Ag2HgGeTe2S2 (space group No. 5) was studied in r²SCAN (remark: doubtful: the gap is so narrow that the bands may be inverted), where its orientationally averaged effective hole mass (harmonic average) equals 0.539 m0. LaScGa2 (space group No. 123) (ε_[001] = -0.5%, uniaxial) was studied in HSE06, where its calculated band gap E_g equals 0.00 eV. Within DD-r²SCANH, RbAcTe2 (space group No. 194) is found to have a calculated band gap E_g of 3.29 eV. Within r²SCAN, ordered CaS0.5Se0.5 (space group No. 123) is found to have a static refractive index n(0) averaged over directions of 2.198 and a refractive index difference n_e − n_o of -0.003.